First-principles data

compound; symmetry; method; net magnetic moment [μB/atom]
TiCoBi intermetallic; F-43m; DFT (r2SCAN); 0.00
scandium iron boride Sc3Fe7B2; R-3m; DFT (r2SCAN); 1.05